First-principles data

formula	system	theory	remark	result
the reaction HF* + O* → OH* + F* on Rh(111)	-	harmonic transition-state theory on rev-vdW-DF2	this method missed its lab check on barriers	log10 of the site-normalized backward rate constant in s⁻¹ at unit coverages, 300 °C 13.1
MoO$_{2}$(NH)Br* dissociation to MoO$_{2}$NBr* and H* on the Mo/N termination of β-Mo$_{2}$N(001)	-	harmonic transition-state theory on optB88-vdW//rev-vdW-DF2	the same calculation in rev-vdW-DF2 missed its lab check on barriers	log10 of the site-normalized backward rate constant in s⁻¹ at unit coverages, 300 °C 1.5
reaction C6H6* → cyclo[CCHCHCHCHCH]* + H* on Si-terminated Mo3Si(110)	-	harmonic transition-state theory on RPBE//rev-vdW-DF2	-	log10 of the site-normalized backward rate constant in s⁻¹ at unit coverages, 300 °C 11.2; log₁₀ of the surface reaction probability per collision from the gas phase at 300 °C -13.7
Co–NO bond cleavage in adsorbed Co(NO), giving Co* + NO*, on Co(0001)	-	harmonic transition-state theory on RPBE//rev-vdW-DF2	-	log10 of the site-normalized backward rate constant in s⁻¹ at unit coverages, 300 °C 9.8
SiH$_{3}$CH$_{3}$* → CH$_{3}$* + SiH$_{3}$* over the Si-terminated (011) facet of RhSi (MnP-type structure, b < a < c)	-	harmonic transition-state theory on RPBE//rev-vdW-DF2	-	log10 of the site-normalized backward rate constant in s⁻¹ at unit coverages, 300 °C -12.1; log₁₀ of the surface reaction probability per collision from the gas phase at 300 °C -21.6
reaction Al(EtCp)(CH3)2* → Al(CH3)2* + (EtCp)* on Al/Ni-terminated NiAl(110)	-	harmonic transition-state theory on RPBE//rev-vdW-DF2	no saddle was found on the path	log10 of the site-normalized backward rate constant in s⁻¹ at unit coverages, 300 °C 5.8; log₁₀ of the surface reaction probability per collision from the gas phase at 300 °C -13.9
NiCl$_{2}$* + Si* → NiCl* + SiCl* on Si-terminated NiSi$_{2}$(111)	-	harmonic transition-state theory on rev-vdW-DF2	this method missed its lab check on barriers; the path may rise further; the barrier may be too low, as DFT didn't follow the whole path; only an estimate, as no saddle converged	log10 of the site-normalized backward rate constant in s⁻¹ at unit coverages, 300 °C 8.1
COH* → OH* + C* on Al-terminated Al$_{3}$Ti(110)	-	harmonic transition-state theory on optB88-vdW//rev-vdW-DF2	the same calculation in rev-vdW-DF2 missed its lab check on barriers; a lower minimum than the products' lies just after the saddle	log10 of the site-normalized backward rate constant in s⁻¹ at unit coverages, 300 °C -2.0
reaction CuI* → Cu* + I* on Al-terminated θ-CuAl2(001) precovered with 10.9 Al per nm²	1.46 nm² surface supercell	harmonic transition-state theory on optB88-vdW//rev-vdW-DF2	the same calculation in rev-vdW-DF2 missed its lab check on clean surfaces' barriers; the saddle has no imaginary mode on a rigid slab	log10 of the site-normalized backward rate constant in s⁻¹ at unit coverages, 300 °C 8.1; log₁₀ of the surface reaction probability per collision from the gas phase at 300 °C 0.0
reaction Ru(CH2CHCHCH2)(PhEt)* + O* → Ru(cyclo[C(CH2CH2)CHCHCHCHCH])(CH2CHCHCH2)* + OH* on Ru(10-15)	PhEt: ethylbenzene	harmonic transition-state theory on optB88-vdW//rev-vdW-DF2	the same calculation in rev-vdW-DF2 missed its lab check on barriers; a bond is so stretched that an adsorbate may be little more than its pieces; only an estimate, as no saddle converged; further bonds break past the saddle	log10 of the site-normalized backward rate constant in s⁻¹ at unit coverages, 300 °C -9.8
Al(CH$_{3}$)$_{3}$ + RhCl(CO)$_{2}$ → Al(CH$_{3}$)$_{3}$Cl + Rh(CO)$_{2}$ reaction with all species adsorbed on Al/Rh-terminated RhAl(110)	-	harmonic transition-state theory on RPBE//rev-vdW-DF2	a pose with a barely broken bond is lower	log10 of the site-normalized backward rate constant in s⁻¹ at unit coverages, 300 °C 7.7
reaction NH$_{3}$* + O* → NH$_{2}$* + OH* on Al-terminated γ-TiAl(110)	-	harmonic transition-state theory on RPBE//rev-vdW-DF2	the surface itself rearranges	log10 of the site-normalized backward rate constant in s⁻¹ at unit coverages, 300 °C 7.1
detachment of the CCHCHCHCH ring from Mo(cyclo[CCHCHCHCH])(CO)2(NO)* on Mo(110), with the ring and Mo(CO)2(NO) both remaining adsorbed	-	harmonic transition-state theory on RPBE//rev-vdW-DF2	the barrier may be far too high, as the path may not begin at the reactant's lowest pose; DFT didn't follow the whole path	log10 of the site-normalized backward rate constant in s⁻¹ at unit coverages, 300 °C -6.7
CCCCC(ads) → CCC(ads) + C2(ads) on mixed-terminated (Ni/Si) NiSi(111)	-	harmonic transition-state theory on r2SCAN+rVV10//rev-vdW-DF2	the same calculation in rev-vdW-DF2 missed its lab check on barriers	log10 of the site-normalized backward rate constant in s⁻¹ at unit coverages, 300 °C -2.5
loss of one I atom from adsorbed TiI4 to the N/Ti-terminated TiN(100) surface, leaving TiI3* and I*	-	harmonic transition-state theory on optB88-vdW//rev-vdW-DF2	the same calculation in rev-vdW-DF2 missed its lab check on barriers; DFT didn't follow the whole path	log10 of the site-normalized backward rate constant in s⁻¹ at unit coverages, 300 °C 0.2; log₁₀ of the surface reaction probability per collision from the gas phase at 300 °C 0.0
MoSi$_{2}$(10$\bar{1}$1) surface reaction SiH$_{3}$Cl* → SiH$_{2}$Cl* + H* (hexagonal crystal structure, Si-terminated slab)	-	harmonic transition-state theory on r2SCAN+rVV10//rev-vdW-DF2	the same calculation in rev-vdW-DF2 missed its lab check on barriers; a pose with a barely broken bond is lower; the saddle is mainly another motion than the bond's breaking; further bonds break past the saddle	log10 of the site-normalized backward rate constant in s⁻¹ at unit coverages, 300 °C 2.0
reaction SiCH3* + H* → CH4* + Si* on Si-terminated C54-TiSi2(111)	-	harmonic transition-state theory on rev-vdW-DF2	this method missed its lab check on barriers; the surface itself rearranges	log10 of the site-normalized backward rate constant in s⁻¹ at unit coverages, 300 °C -5.6
reaction Co(iPr-dad)2* → Co(CH3CH(CH3)NCHCNCH(CH3)CH3)(iPr-dad)* + H* on Si-terminated CoSi2(111)	iPr-dad: 1,4-diisopropyl-1,4-diazabutadiene	harmonic transition-state theory on RPBE//rev-vdW-DF2	close to its periodic image, so may depend on the cell's size	log10 of the site-normalized backward rate constant in s⁻¹ at unit coverages, 300 °C -3.6
elementary step Ir(CH$_{2}$CHCH$_{2}$)(CO)$_{3}$* + O* → Ir(CH$_{2}$CCH$_{2}$)(CO)$_{3}$* + OH* on Ir(111)	-	harmonic transition-state theory on r2SCAN+rVV10//rev-vdW-DF2	the same calculation in rev-vdW-DF2 missed its lab check on barriers; the barrier may be far too high, as the path may not begin at the reactant's lowest pose	log10 of the site-normalized backward rate constant in s⁻¹ at unit coverages, 300 °C -1.2
reaction Al(EtCp)Cl* → Al(EtCp)* + Cl* on Al-terminated RuAl(100)	-	harmonic transition-state theory on r2SCAN+rVV10//rev-vdW-DF2	the same calculation in rev-vdW-DF2 missed its lab check on barriers; a lower minimum than the products' lies just after the saddle	log10 of the site-normalized backward rate constant in s⁻¹ at unit coverages, 300 °C 12.4
the reaction Co(CH3N(CH3)CH2CHN(CH3)CH3)* → Co* + CH3N(CH3)CH2CHN(CH3)CH3* on Al/Co-terminated CoAl(110)	-	harmonic transition-state theory on rev-vdW-DF2	this method missed its lab check on barriers; the program warned about an electronic state	log10 of the site-normalized backward rate constant in s⁻¹ at unit coverages, 300 °C 2.2
the reaction CH3I* → CH3* + I* on Si-terminated TaSi2(10-12)	-	harmonic transition-state theory on rev-vdW-DF2	this method missed its lab check on barriers; the surface itself rearranges	log10 of the site-normalized backward rate constant in s⁻¹ at unit coverages, 300 °C -5.8
SiIOC(CH$_{3}$)(CHC(CH$_{3}$)(O))* → acac* + SiI* on Co/Si-terminated CoSi(100)	acac: acetylacetonate	harmonic transition-state theory on rev-vdW-DF2	this method missed its lab check on barriers; the saddle has no imaginary mode on a rigid slab; close to its periodic image, so may depend on the cell's size; the barrier may be too low, as DFT didn't follow the whole path	log10 of the site-normalized backward rate constant in s⁻¹ at unit coverages, 300 °C 6.4
reaction Al(MeCp)I2* → Al(MeCp)I* + I* on Al/Sc-terminated Al3Sc(111)	-	harmonic transition-state theory on rev-vdW-DF2	this method missed its lab check on barriers; an adsorbate has partly split	log10 of the site-normalized backward rate constant in s⁻¹ at unit coverages, 300 °C 10.2